Calculated properties

formula & symmetry & theory & lattice constant a [Å] & c [Å] & D_calc [g/cm3] & mean nearest-neighbour distance [Å] & closest atom–atom distance [Å] \\
\hline
rhombohedral mercury zinc telluride (HgZnTe₂) & R3m & r²SCAN & 4.479 & 22.04 & 6.780 & 2.700 & 2.643 \\